Calculated properties

At the PBE+D3(BJ) level, tellurium (Te) (Pm-3m, cubic) (remark: doubtful) shows an energy difference ΔE with respect to the P3121 phase of 22.14 meV per atom.